KVO3·H2O (P1) by r2SCAN+rVV10 → magnetic moment per atom 0.00 μB/atom
Se3Br2 (C2, No. 5) by r2SCAN+rVV10 → magnetic moment per atom 0.00 μB/atom
CaRhSn2 (Cmcm, No. 63) by r2SCAN → magnetic moment per atom 0.00 μB/atom
eta carbide (Fe2C) by r2SCAN (remark: the magnetic order is undecided) → magnetic moment per atom 1.28 μB/atom [measured: Fe2C (ε): saturation moment per atom = 1.15 μB]
Li5BCH2 (P-3m1, No. 164) by r2SCAN → magnetic moment per atom 0.00 μB/atom
OsSbP (Pmn2_1, No. 31) by vdW-DF3-opt2 → magnetic moment per atom 0.00 μB/atom
TiTa2NbB4 (Pmm2) by r2SCAN → magnetic moment per atom 0.00 μB/atom
Rh2TiGa (Fm-3m) by r2SCANh → magnetic moment per atom 0.00 μB/atom
CaSn3Te4 (Pm-3m, No. 221) by r2SCAN → magnetic moment per atom 0.00 μB/atom
LiMg3S3Cl (P4/mmm, No. 123) by r2SCAN → magnetic moment per atom 0.00 μB/atom
CaZr2S3 (P-3m1, No. 164) by r2SCAN+rVV10 → magnetic moment per atom 0.00 μB/atom
IST (In3SbTe2) (Immm, No. 71) by r2SCAN+rVV10 → magnetic moment per atom 0.00 μB/atom